First-principles data

Within ωB97M-V//r2SCAN+rVV10, the etch step (*O)2(*S)SiF + H(g) → (*O)(*S)SiF• + *OH (H• breaking the Si-O back bond, from the O side; S in place of one of the site's O neighbours) on hydroxylated α-cristobalite SiO2(101) surface with a single-silanol density of 4.9 OH/nm² (periodic surface cell, 1.63 nm² in area) (remark: r2SCAN+rVV10 missed its lab check on barriers; a lower path may exist; semilocal DFT tends to lower or remove radicals' barriers) is found to have a barrier height measured from the adsorbed state of 1.74 eV, an E_TS relative to the separated reactants of 1.77 eV, a reverse activation energy of 0.89 eV and an overall activation barrier (maximum energy increase from any state to a subsequent one) of 1.77 eV.
Within r2SCAN+rVV10, the reaction GeH2(g) → GeH2* (addition to dangling bonds; the Ge atom bridges the two sites) at the two atoms of the upper terrace's last dimer (bare Si and bare Si) on otherwise H-terminated Si(001)-(2×1) with rebonded SB steps (slab model with a 4.73 nm² lateral cell) (remark: this method missed its lab check on barriers; no saddle was found) is found to have an E_act, measured from the start of the reaction coordinate of 0.00 eV.